Crystal & Symmetry & Case & Method & Remark & Result \\
\hline
PdCd3 & #221 & -1.5% uniaxial strain along [001] & PBEsol & without LO-TO splitting & highest-frequency Γ mode without LO–TO splitting 161 cm^-1 \\
γ-molybdenum monocarbide & - & +0.75% shear strain between [1-100] and [11-20] & PW91 & - & density of states N(E) averaged over approximately E_F ± 0.2 eV 0.213 states/eV per atom; avg. Fermi velocity v_F 5.578 10⁵ m/s \\